Within r²SCAN, TiMo (Amm2, orthorhombic) is found to have a hyperbolic spectral bandwidth Δ(ħω) of 0.00 eV and an average imaginary part of the interband relative permittivity (800–2500 nm) of 67.
KHg2AlS4 (I222) was studied in r²SCAN+rVV10, where its mean Bader effective charge QB of K equals 0.84 e, its mean Bader effective charge QB of Hg equals 0.54 e, its mean Bader effective charge QB of Al equals 2.34 e and its mean Bader effective charge QB of S equals -1.07 e.
Within r²SCAN, HfFe4Zn (F-43m) is found to have a Fermi-level DOS projected onto Hf 5d orbitals (per eV per Hf atom) of 1.09, a Fermi-level DOS projected onto Fe 3d orbitals (per eV per Fe atom) of 1.31 and a Fermi-level DOS projected onto Zn 3d orbitals (per eV per Zn atom) of 0.045.
Within r²SCAN+rVV10, Ba4As2O (Cmce, orthorhombic) is found to have a number of electrons in occupied 2p states per O atom of 5.3 and an occupied O 2p band center relative to the valence band maximum of -2.70 eV.
Ba3Co4Ge4 (I-43m, cubic) was studied in r²SCAN, where its barium electric field gradient (Vzz) equals -26.2 ×10²¹ V/m², its η of the EFG at Ba equals 0.13, its magnitude of CQ(Ba) equals 150 MHz, its highest NQR transition frequency for Ba equals 75.0 MHz, its cobalt electric field gradient (Vzz) equals -3.35 ×10²¹ V/m² and its η of the EFG at Co equals 0.06.
laurionite-type Pb(OH)I was studied in r²SCAN, where its lead electric field gradient (Vzz) equals -13.3 ×10²¹ V/m², its η of the EFG at Pb equals 0.77, its oxygen electric field gradient (Vzz) equals 10.4 ×10²¹ V/m², its η of the EFG at O equals 0.06, its magnitude of CQ(O) equals 6.46 MHz and its highest NQR transition frequency for O equals 1.94 MHz.
Within r²SCAN, Ti4PTe5 (C2/m, monoclinic) is found to have a number of electrons in occupied 3d states per Ti atom of 2.9, a centroid of the occupied Ti 3d PDOS (EF = 0) of -2.16 eV, a number of electrons in occupied 3p states per P atom of 3.9, a centroid of the occupied P 3p PDOS (EF = 0) of -4.14 eV, a number of electrons in occupied 5s states per Te atom of 1.8 and a centroid of the occupied Te 5s PDOS (EF = 0) of -11.21 eV.
Pd6SiAs2 (P-62m, hexagonal) was studied in r²SCAN, where its density of states at the Fermi level equals 0.46 per eV per atom.
LaRh6Ga12 (R-3m, rhombohedral) was studied in r²SCAN, where its interband ε2 at 3 eV equals 15 and its interband ε2 at 5 eV equals 9.3.
Within r²SCAN, YZr (Cmcm, orthorhombic) is found to have a mean Bader effective charge QB of Y of 1.07 e and a mean Bader effective charge QB of Zr of -1.07 e.
Within r²SCAN, Rb2KInF6 (P21/c) is found to have a stiffness coefficient c46 of 2.4 GPa.
Ti3V3Pd2 (R32, rhombohedral) was studied in r²SCAN, where its atomic volume equals 15.1 Å3/atom.
Within r²SCAN+rVV10, Zr2As5 (Cmcm, orthorhombic) is found to have a Re εr at 633 nm wavelength of 0.57 and an imaginary part of the dielectric function at 633 nm of 18.
Y2Pd2Si3 (Cmcm, orthorhombic) was studied in r²SCAN, where its palladium electric field gradient (Vzz) equals -3.90 ×10²¹ V/m², its η of the EFG at Pd equals 0.10, its magnitude of CQ(Pd) equals 62.2 MHz and its highest NQR transition frequency for Pd equals 18.6 MHz.
Within r²SCAN+rVV10, Rb2P2S6 (Immm) is found to have a conduction-band effective mass of 0.90 mₑ.
Within r²SCAN, ZrNb4Mn5 (P4/mmm, tetragonal) is found to have an average atomic basin volume of zirconium from Bader analysis of 17.1 Å³, an average atomic basin volume of niobium from Bader analysis of 15.0 Å³ and an average atomic basin volume of manganese from Bader analysis of 15.5 Å³.
Within r²SCAN, HfTiCSe (P-6m2, hexagonal) is found to have an interband ε2 at 0.5 eV of 47, an interband ε2 at 0.75 eV of 40, an interband ε2 at 1 eV of 36, an interband ε2 at 1.25 eV of 26, an interband ε2 at 1.5 eV of 20 and an interband ε2 at 2 eV of 9.7.
Within r²SCAN, BaSrZrO4 (I4mm, tetragonal) is found to have a me* (∥ ab) of 0.38 mₑ.
Y2Zn2Si3 (Cmcm) was studied in r²SCAN, where its Fermi-level DOS projected onto Y 4d orbitals (per eV per Y atom) equals 0.28, its Fermi-level DOS projected onto Zn 3d orbitals (per eV per Zn atom) equals 0.006 and its Fermi-level DOS projected onto Si 3p orbitals (per eV per Si atom) equals 0.084.
CsSmMnSe3 (Cmcm) was studied in r²SCAN+rVV10, where its stiffness coefficient c44 equals 8.4 GPa, its stiffness coefficient c55 equals 24.0 GPa and its stiffness coefficient c66 equals 16.9 GPa.
TlPbDyCl6 (P-31c, trigonal) was studied in r²SCAN+rVV10 shifted to the HSE06 gap (remark: 4f levels left out), where its optical absorption edge at 1 μm⁻¹ (direct transitions only) equals 5.03 eV, its calculated E_onset − Eg equals 0.04 eV, its optical absorption edge at 10 μm⁻¹ (direct transitions only) equals 5.47 eV, its absorption coefficient at 589 nm from direct transitions equals 0.00 per μm and its ideal PCE at 0.5 μm absorber thickness (direct transitions only) equals 0.0 %.
Within r²SCAN, Fe3Pd (Fm-3m, cubic) is found to have a formation energy from the elements of 0.01 eV atom⁻¹.
K3CeU2Se6 (C2/m, monoclinic) was studied in r²SCAN+rVV10, where its formation energy from the elements equals -1.77 eV atom⁻¹.
Within HSE06, ZnWN2 (P63/mmc, hexagonal) is found to have a calculated bandgap of 0.96 eV.
Al6Ge5 (R-3c, rhombohedral) was studied in r²SCAN, where its energy above the convex hull equals 47 meV/atom, its crystal binding energy relative to isolated atoms equals 3.68 eV atom⁻¹ and its theoretical density equals 3.95 g/cc.
Fe2Ni5Pt5 (C2/m, monoclinic) was studied in r²SCAN, where its ωp equals 4.91 eV, its rms Fermi velocity ⟨v_F²⟩^(1/2) equals 4.02 ×10⁵ m/s, its ρλ equals 11.1 ×10⁻¹⁶ Ω m², its smallest intraband plasma frequency equals 4.60 eV, its largest principal plasma frequency equals 5.18 eV and its product of bulk resistivity and mean free path (ρ0λ) along the optimal axis equals 9.97 ×10⁻¹⁶ Ω m².
Within r²SCAN, CTGS (Ca3Ga3TaSi2O14) is found to have a mean Bader effective charge QB of Ca of 1.66 e, a mean Bader effective charge QB of Ga of 1.99 e, a mean Bader effective charge QB of Ta of 3.04 e, a mean Bader effective charge QB of Si of 3.30 e and a mean Bader effective charge QB of O of -1.47 e.
Within r²SCAN, Zr4RhCu (P4/mmm, tetragonal) is found to have an interband ε2 at 3 eV of 14 and an interband ε2 at 5 eV of 11.
Within r²SCAN, Y2AuGe3 (Fmmm) is found to have a formation energy from the elements of -0.74 eV atom⁻¹.
ErNiGa (Pnma, orthorhombic) was studied in r²SCAN, where its interband ε2 at 3 eV equals 12 and its interband ε2 at 5 eV equals 7.4.
Y2Ni7Zn3 (P2/m, monoclinic) was studied in r²SCAN, where its interband ε2 at 0.5 eV equals 125, its interband ε2 at 0.75 eV equals 56, its interband ε2 at 1 eV equals 41, its interband ε2 at 1.25 eV equals 30, its interband ε2 at 1.5 eV equals 24 and its interband ε2 at 2 eV equals 20.
Ru-99 Mossbauer data on Ru5Al4Ge (P4/mmm, tetragonal) was studied in r²SCAN, where its ⟨δ⟩ relative to Ru metal equals -0.44 mm/s.